{"compound": "trigonal Ga3As2Sb", "space_group": "P3m1, trigonal", "method": "PW91", "calculated bandgap energy [eV]": 0.00}
{"compound": "orthorhombic ordered In0.5Ga0.5P0.75Sb0.25", "space_group": "Amm2, orthorhombic", "system": "ε_[100] = -0.8%, uniaxial", "method": "PBE+D4", "strain energy per atom [meV/atom]": 0.489, "uniaxial stress (tension positive) [GPa]": -0.748}
{"compound": "tungsten(IV) telluride (WTe2)", "system": "sheet", "method": "DFT-PBE", "ionization energy [eV]": 4.56}
{"compound": "rhombohedral CuCNTe", "space_group": "R3m, rhombohedral", "method": "MACE-MPA-0 (machine-learned potential)", "K_0 [GPa]": 39}
{"compound": "Sn4S7Se", "space_group": "R3m", "system": "+2.4% uniaxial strain along [11-20]", "method": "mBJ", "calculated smallest direct gap [eV]": 1.634}
{"compound": "hexagonal zirconium monotelluride (ZrTe)", "space_group": "P-6m2, hexagonal", "method": "DFT-PBEsol", "ΔH_f [eV atom⁻¹]": -1.01}
{"compound": "trigonal Zn5CdS6", "space_group": "P3m1, trigonal", "system": "(0001) plane strained biaxially by +3%", "method": "PET-OMat-S (machine-learned potential)", "strain energy per atom [meV/atom]": 14.53, "mean in-plane stress (negative in compression) [GPa]": 3.522}
{"compound": "orthorhombic TiSi2O6", "space_group": "C222, orthorhombic", "method": "DFT-HSE06", "calculated bandgap energy [eV]": 5.97}
{"compound": "monoclinic NbTaScLuO8", "space_group": "P2, monoclinic", "system": "(010) plane strained biaxially by +3%", "method": "DFT-PBEsol", "m_h* (harmonic average over directions) [m0]": 2.101, "strain energy per atom [meV/atom]": 20.07, "mean in-plane stress (negative in compression) [GPa]": 9.063}
{"compound": "trigonal Al2Co", "space_group": "P-3m1, trigonal", "method": "DFT (LDA)", "net magnetization [μB per atom]": 0.07}
{"compound": "rhombohedral Al3Sc4N7", "space_group": "R3m, rhombohedral", "method": "DFT-PBEsol", "E − E(R-3m order, 29% unlike pairs) [meV/atom]": 0.068}
{"compound": "hexagonal Pb2Ag2ZrCa", "space_group": "P-62m, hexagonal", "system": "pressurized to 6 GPa", "method": "PET-MAD-S 1.6 (machine-learned potential)", "volume [Å³/atom]": 22.0}